First-principles data

Mo₇TiN₁₂ (space group Cm), (103̄) facet; PBEsol; E_surf: 1.98 J m⁻²
HgCu₂SiTe₂S₂ (space group C2); derived from HSE06, and from the study of doping limits (r2SCAN, against HSE06's band edges); Fermi energy range ΔE_F between the two doping limits: 0.64 eV
TiBi₂O₅ (space group P1); r2SCAN; cell volume per atom: 15.5 Å³ per atom
Zn₆PtRu₂ (space group I4/mmm); r2SCAN (remark: the magnetic order is undecided); site magnetic moment (max.): 0.33 μ_B; spontaneous magnetization: 0.07 T; magnitude of the spin polarization at the Fermi level: 14 %; magnetic energy difference ΔE = E_other − E_FM (lowest-energy other order): 1 meV per magnetic atom
SmMgSi (space group I4/mmm); r2SCAN; cell volume per atom: 22.8 Å³ per atom
SnIrRuMn (space group P4₂/mmc), (100) facet; RPBE; RPBE adsorption energy of N: -0.62 eV; RPBE adsorption energy of O: -0.16 eV; RPBE adsorption energy difference E_ads(N) − E_ads(O): -0.46 eV
Ta₂Hf₂Cu₃O₁₂ (space group Pn3̄); r2SCAN+U; crystal density: 8.30 g/cc; energy relative to competing phases: 12 meV per atom
InCs₂Br₃F₂ (space group P4/mmm); HSE06; computed smallest valence-to-conduction band separation at the same k-point: 4.02 eV; computed band gap including spin-orbit coupling: 3.84 eV